GGA-PBE predicts that tetragonal cerium fluorosulfide (CeSF) in P4/nmm has an E_form of -2.9 eV atom⁻¹.